Formula & Space group & Functional & Remark & Result \\
\hline
BaYAgTe$_2$Se & #12 & r2SCAN+rVV10 & - & electron mass parallel to the b-axis 0.32 m_e; m$_e$* (9° from a*) 0.96 m_e; electron effective mass along a direction 9° from [001] 2.0 m_e \\
Li$_2$Ca$_2$Ta$_3$O$_{10}$ & #139 & r²SCAN & - & position of the reflectivity dip 640 nm; R at the reflectance dip 4 % \\
ordered CaGa$_{0.2}$Al$_{0.8}$Si & #187 & r²SCAN & - & ω$_p$ 3.58 eV; square root of the mean-square Fermi velocity 5.16 ×10⁵ m/s; product of resistivity and mean free path 21.4 ×10⁻¹⁶ Ω m²; ħω_p,min 2.31 eV; largest intraband plasma frequency 4.07 eV; ρ × λ (best axis) 17.4 ×10⁻¹⁶ Ω m² \\
ordered Sr$_{0.5}$Ca$_{0.5}$Au$_2$Sn & #166 & r²SCAN & - & Sr 4d contribution to N(E$_F$) in states per eV per Sr atom 0.45; Ca 3d contribution to N(E$_F$) in states per eV per Ca atom 0.27; Au 5d contribution to N(E$_F$) in states per eV per Au atom 0.073; Sn 5s contribution to N(E$_F$) in states per eV per Sn atom 0.033; Sn 5p contribution to N(E$_F$) in states per eV per Sn atom 0.57 \\
C$_5$H$_8$N$_4$O$_3$ & #4 & r2SCAN+rVV10 & - & shear elastic modulus 6.1 GPa; Young's modulus E 16.2 GPa; Poisson's coefficient ν 0.33; ρ 1.61 g cm⁻³; incompressibility K 14.6 GPa; universal anisotropic index 2.5 \\
Rh$_2$Pt$_2$Zn & #12 & r²SCAN & - & electronic DOS at the Fermi energy 0.86 per eV per atom \\
C$_{14}$H$_{11}$O$_4$Rb & #15 & r2SCAN+rVV10 & - & in-plane electron effective mass 2.8 m_e; density of states effective mass for electrons 3.8 m_e; effective density of states in the conduction band at 300 K 1.8e+20 cm^-3; energy separation between the two lowest conduction bands 0.00 eV; hole mass 2.8 m_e; hole mass m$_h$ along the layers 1.9 m_e \\
NaBa3RuIrO9 & P63mc & r²SCAN & - & ΔE$_{hull}$ 0.0 meV per atom; cohesion energy 5.14 eV/atom; ρ 6.67 g cm⁻³; heat of formation with spin-orbit effects included -2.068 eV/atom \\
Rb$_2$SrCdBi$_2$ & #26 & r2SCAN+rVV10 & - & Bi 6p PDOS per atom integrated over occupied states 4.7; DOS-weighted average of E − E$_{VBM}$ over occupied Bi 6p states -1.35 eV \\
YAgTe$_2$ & #166 & r2SCAN+rVV10 & - & cell volume per atom 37 Å3/atom \\
Y$_6$Ge$_2$AsS$_3$ & #12 & r²SCAN & - & average Bader charge of Y 1.78 e; average Bader charge of Ge -2.07 e; average Bader charge of As -1.89 e; average Bader charge of S -1.56 e \\
ZnMn2O4 & I41/amd & r2SCAN+U & - & average Bader charge of Zn 1.35 e; average Bader charge of Mn 1.81 e; average Bader charge of O -1.24 e \\
Y$_2$PtAu$_3$ & #25 & r²SCAN & - & average Bader charge of Y 1.84 e; average Bader charge of Pt -1.16 e; average Bader charge of Au -0.84 e \\
MoPt6Al & P4/mmm & r²SCAN & - & Mo 4d PDOS per atom integrated over occupied states 5.0; molybdenum 4d band centre (filled states only, Fermi level at zero) -3.61 eV; Pt 5d PDOS per atom integrated over occupied states 8.9; platinum 5d band centre (filled states only, Fermi level at zero) -4.00 eV; Al 3p PDOS per atom integrated over occupied states 2.1; aluminum 3p band centre (filled states only, Fermi level at zero) -5.20 eV \\
MoFe$_4$Pt$_5$ & #123 & r²SCAN & - & average Bader charge of Mo 0.88 e; average Bader charge of Fe 0.76 e; average Bader charge of Pt -0.78 e \\
Fr2ZnTiS4 & Fddd & r2SCAN+rVV10 & - & main component V$_{zz}$ of the EFG tensor at Fr 8.24 ×10²¹ V/m²; η$_Q$(Fr) 0.52; main component V$_{zz}$ of the EFG tensor at Zn -2.61 ×10²¹ V/m²; η$_Q$(Zn) 0.02; size of the Zn NMR quadrupolar coupling C$_Q$ 7.69 MHz; highest nuclear quadrupole resonance frequency of zinc 2.31 MHz \\
Ti$_3$Mn$_8$Al & #156 & r²SCAN & metallic, and in good metals electrons carry most of the heat & bulk-to-shear modulus ratio 0.91; v$_l$ 5.53 km/s; shear-wave speed c$_s$ 3.69 km/s; average elastic wave velocity v$_m$ 4.03 km/s; Debye temperature 498 K; κ$_{ph}$,min 1.2 W/mK \\
NiRhCu$_6$ & #123 & r²SCAN & - & bare Drude plasma energy 5.14 eV; −Re(ε)/Im(ε) at a wavelength of 633 nm 0.36; fraction of incident sunlight absorbed by an opaque specimen 33 %; T$_{lum}$ (film thickness 10 nm) 24 %; width of the hyperbolic region 0.00 eV; interband ε$_2$ averaged over 800–2500 nm 38 \\
GdY$_7$O$_{12}$ & #24 & HSE06 & - & calculated E$_g$^dir 5.57 eV \\
Mg4PdAg & F-43m & r²SCAN & - & main component V$_{zz}$ of the EFG tensor at Pd -4.80 ×10²¹ V/m²; η$_Q$(Pd) 0.00; size of the Pd NMR quadrupolar coupling C$_Q$ 76.7 MHz; highest nuclear quadrupole resonance frequency of palladium 23.0 MHz; main component V$_{zz}$ of the EFG tensor at Ag -5.11 ×10²¹ V/m²; η$_Q$(Ag) 0.00 \\
Rb4Y3PaS8 & R-3m & r2SCAN+rVV10 & - & m(Y) 0.03 Bohr magnetons; m(Pa) 1.10 Bohr magnetons \\
Sc$_4$RhTe & #62 & r²SCAN & - & average Bader charge of Sc 1.24 e; average Bader charge of Rh -3.12 e; average Bader charge of Te -1.85 e \\
CsAgTcCl$_6$ & #163 & r2SCAN+rVV10 & - & ΔE$_{hull}$ 78 meV per atom; cohesion energy 3.32 eV/atom; ρ 3.14 g cm⁻³ \\
Hf$_3$Ni$_3$Sb$_4$ & #220 & r²SCAN & - & first-neighbor distance r(Ni–Sb) 2.52 angstrom; first-neighbor distance r(Hf–Ni) 2.77 angstrom \\